Simulation summary

r2SCANh run on MgNiO2 (R-3m) finished: magnetic moment = 0.00 μB per atom
r²SCAN run on ZnGa3 (Pm-3m) finished: magnetic moment = 0.00 μB per atom
r²SCAN run on Cs2Hg3SiTe6 (C2/c) finished: magnetic moment = 0.00 μB per atom
r2SCAN+U run on MgTaV2O6 (P1) (remark: the magnetic order is undecided) finished: magnetic moment = 0.00 μB per atom
r²SCAN run on cation-ordered rock-salt Li3NbO4 finished: magnetic moment = 0.00 μB per atom
r2SCANh run on LaAuPb (F-43m) finished: magnetic moment = 0.00 μB per atom
r²SCAN run on MgPtSn (P63mc) finished: magnetic moment = 0.00 μB per atom
r2SCANh run on Lu2WO6 (P2/c) finished: magnetic moment = 0.00 μB per atom
r²SCAN run on BaMgMo3O8 (P63mc) finished: magnetic moment = 0.00 μB per atom
r²SCAN run on Hg4Ni4OF13 (F-43m) finished: magnetic moment = 0.00 μB per atom
PBEsol run on Hf2Ti3NbC2N4 (P-3m1) finished: magnetic moment = 0.00 μB per atom
r²SCAN run on Pr3Tm (Pm-3m) (remark: 4f moments left out) finished: magnetic moment = 0.00 μB per atom
r2SCAN+rVV10 run on CdZnSb4 (P41) finished: magnetic moment = 0.00 μB per atom
vdW-DF-cx run on TiTa3S8 (P2/m) finished: magnetic moment = 0.00 μB per atom
r²SCAN run on ScMg4Al3B16 (P6/mmm) finished: magnetic moment = 0.00 μB per atom
PBEsol run on HfTaCP (P-6m2) finished: magnetic moment = 0.00 μB per atom